First-principles data

Intact adsorbed EtCOOH on bare (010) surface of NiSi (space group Pnma, b < a and b < c) (adsorbed at a surface density of 0.89 × 10¹⁴ per cm²) was studied in r2SCAN on r2SCAN+rVV10 geometries (remark: the thin slab distorts; the surface is metastable, as it has a lower form; at best metastable, as a reacted form is lower; a bond of the surface opens), where its work function with the adsorbate equals 4.53 eV.